Calculated properties

crystal, system, theory, remark, result
interstitial H near the interface of Al2O3 on As-terminated In0.5Ga0.5As(001), "1.6 Å into In0.5Ga0.5As, measured from its bottom As-terminated (001) boundary with Al2O3 (interface 2), bonds to As: 1 at q = +1, 1 at q = -1", DFT-r2SCAN, one site in one model; not converged with the cell's size; the same calculation in HSE06 missed its lab check, "effective electron correlation energy, U_eff, of the defect in charge state 0 -0.03 eV"
Si dangling bond (backed by three Si) near the interface of HfO2/SiO2 on Si(001) (model 2), "d = 0.6 Å into Si, interface 4: lower Si(001)/SiO2", TASK, one site in one model; the same calculation in HSE06 failed its lab check, "effective electron correlation energy, U_eff, of the defect in charge state 0 1.01 eV"
single oxygen vacancy near the interface between (100)-oriented orthorhombic Hf0.5Zr0.5O2 and the amorphous SiO2 beneath it, "site bonded to 2 Hf and 2 Zr, 3.0 Å on the orthorhombic Hf0.5Zr0.5O2 side of interface 1", DFT-HSE06, one site in one model; this method missed its lab check, "effective electron correlation energy, U_eff, of the defect in charge state 0 0.95 eV; effective electron correlation energy, U_eff, of the defect in charge state -1 0.09 eV"
nitrogen vacancy (V_N) in the vicinity of the Si2N2O/Si(001) interface, "z = 4.6 Å into a-Si2N2O (z = 0 at interface 2), bonding neighbors: 3 Si", TASK, one site in one model; the same calculation in HSE06 missed its lab check, "effective electron correlation energy, U_eff, of the defect in charge state 0 -0.82 eV"
an O vacancy near the interface of amorphous Al2O3 on amorphous In3GaZn2O8, "1.1 Å into the amorphous In3GaZn2O8 from interface 1, at a site bonded to 1 Ga + 1 In + 1 Zn", DFT-HSE06, one site in one model; includes a wider rearrangement of the stack; not converged with the cell's size; a lower structure may be missing; this method missed its lab check, "effective electron correlation energy, U_eff, of the defect in charge state +1 -0.31 eV"
N_O in amorphous In-Ga-Zn-O (In:Ga:Zn = 3:1:2), "at the position of a host O atom formerly bound to In (2.07 Å), In (2.13 Å) and In (2.15 Å)", HISS, "a learned potential made the glass; not checked against measurements, and a related check on crystals missed; a single hole may be bound too weakly; one site in one model; includes a lasting rearrangement of the glass", effective two-electron correlation energy (U_eff) 1.53 eV
"self-trapped holes (peroxide, charge state +2) in amorphous In-Zn-O (In:Zn = 1:1)", "on atoms within a few Å of an O site at the top of the valence band, originally bonded to Zn at 1.97 Å, Zn at 2.05 Å, In at 2.15 Å, In at 2.19 Å", HSE06 (relaxed in HSE06), "a learned potential made the glass; not checked against measurements, and a related check on crystals missed; one site in one model; includes a lasting rearrangement of the glass; a lower form of another sort isn't counted", effective two-electron correlation energy (U_eff) -1.03 eV
interstitial O2 in amorphous In-Ga-O (In:Ga = 1:1), "void-adjacent site where it sits as triplet O2 in charge state 0, neither O bonded to a metal", HSE06 (relaxed in HSE06), "a learned potential made the glass; not checked against measurements, and a related check on crystals missed; one site in one model", effective two-electron correlation energy (U_eff) 0.23 eV
interface between SiO2 and Si(001), "Si dangling bond (backed by three Si, a model of the Pb1 centre) near the interface, at a depth of 0.7 Å in the Si from interface 2", HISS, one site in one model; the same calculation in HSE06 failed its lab check, "effective electron correlation energy, U_eff, of the defect in charge state 0 1.34 eV"
an N vacancy near the interface of pseudomorphic Al0.25Ga0.75N on GaN(0001), "6.0 Å into the Al0.25Ga0.75N from interface 1, the Ga face, (0001), of GaN against Al0.25Ga0.75N, at a site bonded to 1 Al + 3 Ga", DFT-r2SCAN, one site in one model; the same calculation in HSE06 missed its lab check, "effective electron correlation energy, U_eff, of the defect in charge state +2 -0.16 eV; effective electron correlation energy, U_eff, of the defect in charge state +1 2.60 eV; effective electron correlation energy, U_eff, of the defect in charge state 0 0.26 eV"
nitrogen incorporated in place of oxygen in an amorphous In-Zn-O network (In-to-Zn ratio of 1 to 2), "where the host O had one 1.96 Å bond to Zn and three bonds to In of 2.22, 2.23 and 2.26 Å", HISS, "a learned potential made the glass; not checked against measurements, and a related check on crystals missed; a single hole may be bound too weakly; one site in one model", effective two-electron correlation energy (U_eff) 0.25 eV
O2_i molecule in a-In-Ga-Zn-O at an In:Ga:Zn atomic ratio of 5:1:3, "void-adjacent site where it sits as triplet O2 in charge state 0, neither O bonded to a metal", HISS, "a learned potential made the glass; not checked against measurements, and a related check on crystals missed; one site in one model; includes a lasting rearrangement of the glass", effective two-electron correlation energy (U_eff) 0.68 eV
N_O in amorphous In-Ga-Zn-O (In:Ga:Zn = 2:1:2), "O site, d(Ga–O) = 1.78, 1.91 Å and d(In–O) = 2.15 Å in the defect-free cell", DD-PBE0, "a learned potential made the glass; not checked against measurements, and a related check on crystals missed; a single hole may be bound too weakly; one site in one model", effective two-electron correlation energy (U_eff) 0.13 eV
near-interface Si vacancy in a pseudomorphic Si0.5Ge0.5/Si(001) heterostructure, "depth 0.7 Å in Si (interface 1), 1 Ge + 3 Si coordination", TASK, one site in one model; a nearby site is lower; a lower state of another sort isn't counted; the same calculation in HSE06 missed its lab check, "effective electron correlation energy, U_eff, of the defect in charge state +1 0.06 eV"
"oxygen interstitial defect in a-In-Zn-O, In/Zn = 5/1", "at a site where it rests at charge 0 as a peroxide ion, with O bonded to In at 2.24 Å, In at 2.26 Å, In at 2.48 Å, and O bonded to Zn at 1.99 Å, In at 2.16 Å, In at 2.47 Å", DD-PBE0, "a learned potential made the glass; not checked against measurements, and a related check on crystals missed; a single hole may be bound too weakly; one site in one model; a lower form of another sort isn't counted", effective two-electron correlation energy (U_eff) -1.13 eV
V_N near the a-Al2O3/a-Si3N4 interface, "d = 0.2 Å from interface 2 into a-Si3N4, first shell 2 Al / 2 Si", DFT-r2SCAN, one site in one model; the defect moves or rebonds away from this site; includes a wider rearrangement of the stack; not converged with the cell's size; the same calculation in HSE06 missed its lab check, "effective electron correlation energy, U_eff, of the defect in charge state +2 -1.93 eV"
Ga on As's site near the interface of pseudomorphic Al0.25Ga0.75As on GaAs(001), "4.9 Å into Al0.25Ga0.75As from interface 1, local environment 1 Al + 3 Ga", HISS, one site in one model; not converged with the cell's size; the same calculation in HSE06 missed its lab check, "effective electron correlation energy, U_eff, of the defect in charge state +1 0.15 eV"
interstitial O in amorphous In2O3, "at a site where it rests at charge 0 as a peroxide ion, with O bonded to In at 2.20 Å, In at 2.49 Å, In at 2.58 Å, In at 2.65 Å, and O bonded to In at 2.21 Å, In at 2.27 Å, In at 2.31 Å", DFT-r2SCAN, "a learned potential made the glass; not checked against measurements, and a related check on crystals missed; a single hole may be bound too weakly; one site in one model", effective two-electron correlation energy (U_eff) -0.69 eV
interstitial H near the interface of amorphous Al2O3 on amorphous InGa3Zn2O8, "3.0 Å into the amorphous InGa3Zn2O8 from interface 2, bonded to 1 O at charge +1, bonded to 1 Ga + 1 In at charge -1", DFT-HSE06, one site in one model; not converged with the cell's size; its depth differs with its charge; this method missed its lab check, "effective electron correlation energy, U_eff, of the defect in charge state 0 -6.39 eV"
"self-trapped holes (peroxide, charge state +2) in amorphous In-Ga-O (In:Ga = 1:2)", "in the few-Å vicinity of a VBM O atom, initially threefold coordinated (Ga 1.80 Å, In 2.13 Å, In 2.20 Å)", HISS, "a learned potential made the glass; not checked against measurements, and a related check on crystals missed; a single hole may be bound too weakly; one site in one model", effective two-electron correlation energy (U_eff) -0.73 eV
V_O near the a-HfO2/a-InGa3Zn2O8 interface, "z = 3.0 Å into a-HfO2 (z = 0 at interface 2), bonding neighbors: 3 Hf", DFT-HSE06, one site in one model; not converged with the cell's size; a lower structure may be missing; this method missed its lab check, "effective electron correlation energy, U_eff, of the defect in charge state +1 -0.34 eV"
near-interface O vacancy in SiO2/Si3N4, "z = 4.1 Å into a-SiO2 (z = 0 at interface 2), bonding neighbors: 2 Si", HISS, one site in one model; not converged with the cell's size; the same calculation in HSE06 missed its lab check, "effective electron correlation energy, U_eff, of the defect in charge state +1 0.81 eV; effective electron correlation energy, U_eff, of the defect in charge state 0 -0.43 eV"
a Ga dangling bond (backed by three As) near the interface of HfO2 on GaAs(110), "0.9 Å into the GaAs from interface 2, the lower (110) face of GaAs against HfO2", TASK, one site in one model; the same calculation in HSE06 failed its lab check on Si and SiC, "effective electron correlation energy, U_eff, of the defect in charge state 0 0.21 eV"
an interstitial O2 molecule in amorphous InGaZnO4 (cooled at 3 K/ps), "at a site beside a void where it rests at charge 0 as a triplet O2 molecule, with O bonded to no metal, and O bonded to no metal", HSE06 (relaxed in HSE06), "a learned potential made the glass; not checked against measurements, and a related check on crystals missed; one site in one model", effective two-electron correlation energy (U_eff) 0.33 eV